First-principles data

PBE0-D3(BJ) on r²SCAN+rVV10 geometries run on LaAlO3 with an amorphous structure, reaction La-O + HCl → La-Cl + H-O of one molecule with one La-O bond, attack at the La of one LaO8 unit, on a typical 2.43 Å bond whose leaving O is shared by 4 La at 103°, 105° and 110° to it (remark: a learned potential made the glass; the molecule falls apart with no barrier; the attacked bond doesn't fully break) finished: theoretical Eg (supercell, Γ, product state) = 5.98 eV
PBE0-D3(BJ) on r²SCAN+rVV10 geometries run on amorphous Na2Si2O5, reaction Si-O + HF → Si-F + H-O of one molecule with one Si-O bond, at one 1.57 Å bond picked for a low transition state, with the attacked Si bonded to 4 O, and the leaving O to 1 Si and 3 Na at angles of 99°, 101° and 116° to the bond (remark: a learned potential made the glass; the molecule falls apart with no barrier; the attacked bond doesn't fully break) finished: theoretical Eg (supercell, Γ, product state) = 5.96 eV
PBE0-D3(BJ) on r²SCAN+rVV10 geometries run on GeSe2 with an amorphous structure, reaction Se-Se + HBr → Se-Br + H-Se of one molecule with one Se-Se bond, at one 2.36 Å bond picked as typical, with the attacked Se bonded to 1 Ge and 1 Se, and the leaving Se to 1 Se and 1 Ge at an angle of 101° to the bond (remark: a learned potential made the glass) finished: theoretical Eg(Γ) before the molecule arrives = 2.36 eV, theoretical zone-center band gap of the supercell with the intact molecule next to the reaction site = 2.35 eV, theoretical zone-center band gap of the transition-state supercell = 1.98 eV, theoretical Eg (supercell, Γ, product state) = 2.34 eV
PBE0-D3(BJ) on r²SCAN+rVV10 geometries run on In2O3 with an amorphous structure, reaction In-O + H2S → In-SH + H-O of one molecule with one In-O bond, one typical bond, r = 2.15 Å, θ(In–O–In) = 90°/119° to it, nearest neighbors of attacked In: 6 O, of leaving O: 3 In (remark: a learned potential made the glass; the molecule falls apart with no barrier) finished: theoretical Eg (supercell, Γ, product state) = 2.83 eV
PBE0-D3(BJ) on r²SCAN+rVV10 geometries run on As2Se3 with an amorphous structure, reaction Se-Se + H2O → Se-OH + H-Se of one molecule with one Se-Se bond, selected Se–Se bond, r = 2.36 Å, low TS energy, attacked Se bound to 1 Se and 1 As, leaving Se bound to 1 Se and 1 As at 99° to the bond (remark: a learned potential made the glass; a higher saddle may lie on the way) finished: theoretical zone-center band gap of the transition-state supercell = 2.66 eV
r²SCAN+rVV10 run on amorphous HfAl2O5, reaction Hf-O + H2 → Hf-H + H-O of one molecule with one Hf-O bond, at one 1.93 Å bond picked for a low transition state, with the attacked Hf bonded to 7 O, and the leaving O to 2 Hf at an angle of 150° to the bond (remark: a learned potential made the glass) finished: theoretical Eg(Γ) before the molecule arrives = 4.63 eV, theoretical zone-center band gap of the supercell with the intact molecule next to the reaction site = 4.58 eV
PBE0-D3(BJ) on r²SCAN+rVV10 geometries run on amorphous GeO2, reaction Ge-O + HBr → Ge-Br + H-O of one molecule with one Ge-O bond, at one 1.75 Å bond picked as typical, with the attacked Ge bonded to 4 O, and the leaving O to 2 Ge at an angle of 135° to the bond (remark: a learned potential made the glass; the highest of 2 saddles; the attacked bond doesn't fully break) finished: theoretical zone-center band gap of the transition-state supercell = 5.27 eV
PBE0-D3(BJ) on r²SCAN+rVV10 geometries run on amorphous Hf2Si2O5N2, reaction Si-N + H2 → Si-H + H-N of one molecule with one Si-N bond, at one 1.69 Å bond picked as typical, with the attacked Si bonded to 2 O and 2 N, and the leaving N to 3 Si at angles of 120° and 151° to the bond (remark: a learned potential made the glass; the attacked bond doesn't fully break) finished: theoretical zone-center band gap of the transition-state supercell = 4.50 eV, theoretical Eg (supercell, Γ, product state) = 4.75 eV
PBE0-D3(BJ) on r²SCAN+rVV10 geometries run on Zn2SiO4 with an amorphous structure, reaction Zn-O + CH3OH → Zn-OCH3 + H-O of one molecule with one Zn-O bond, one scissile bond of 3.34 Å picked for a low-energy TS, attacked Zn centre bearing 3 O, departing O bearing 1 Si and 2 Zn at 65°, 113° and 139° to the scissile bond (remark: a learned potential made the glass) finished: theoretical Eg(Γ) before the molecule arrives = 4.80 eV
PBE0-D3(BJ) on r²SCAN+rVV10 geometries run on Al2SiO5 with an amorphous structure, reaction Si-O + HCl → Si-Cl + H-O of one molecule with one Si-O bond, single site chosen for a low-energy product: bond length 1.61 Å, Si under attack bound to 4 O, departing O bound to 1 Si and 1 Al with a bond angle of 113° (remark: a learned potential made the glass) finished: theoretical Eg(Γ) before the molecule arrives = 6.62 eV
PBE0-D3(BJ) on r²SCAN+rVV10 geometries run on hydrogenated amorphous silicon carbide (SiC:H) with 42% H (modelled as Si40C44H60), reaction Si-H + HBr → Si-Br + H2 of one molecule with one Si-H bond, at one 1.49 Å bond picked for a low product, with the attacked Si bonded to 1 H and 3 C, and the leaving H to 1 Si (remark: the glass is a bond-switching model) finished: theoretical Eg(Γ) before the molecule arrives = 4.57 eV, theoretical zone-center band gap of the supercell with the intact molecule next to the reaction site = 4.54 eV, theoretical zone-center band gap of the transition-state supercell = 4.37 eV, theoretical Eg (supercell, Γ, product state) = 4.55 eV
PBE0-D3(BJ) on r²SCAN+rVV10 geometries run on non-crystalline SiBCN with 8 atom % H (represented by Si28B24N54C8H10), reaction Si-N + HBr → Si-Br + H-N of one molecule with one Si-N bond, single typical site: bond length 1.69 Å, Si under attack with 3 N and 1 C neighbors, departing N with 1 H and 2 Si neighbors at 110° and 123° to the bond (remark: the glass is a bond-switching model; this glass's gap and easiest reactions may be those of defects; the molecule splits at another bond first) finished: theoretical Eg (supercell, Γ, product state) = 4.22 eV